Hf3Si (space group I-4)
functional: PBEsol
ΔEf: -0.5 eV per atom

orthorhombic MgGeN2 (space group Pna21)
functional: PBEsol
average electron effective mass: 0.24 m_e

Ir2Ni3 (space group R-3m, no. 166), (10-11) face, 4.5 Å thick film
functional: PBEsol
γ_surf: 2.9 J m⁻²

B2 AlIr, Pb replacing Al, doped with 12.5% lead
functional: r2SCAN
mean density of states in a window of roughly ±0.4 eV centred on EF: 0.548 states/eV per atom